First-principles data

Compound  Space group  Theory  V/N [Å³ per atom]
monoclinic HfPtS3Se  Pm  rVV10  21.9
cubic BaSr3Po4  Pm-3m  PBEsol+D3  39.1